DFT results

According to r2SCAN, Sr₃PtAg in Cmmm has an unscreened Drude ħω_p of 1.92 eV, a lowest principal unscreened plasma frequency of 1.68 eV, a lowest plasmon energy ħω_pl of 5.98 eV, a Q_LSP (−ε′/ε″) at 633 nm of 0.62, an αs (opaque sample) of 45 % and a VLT (10 nm film) of 51 %.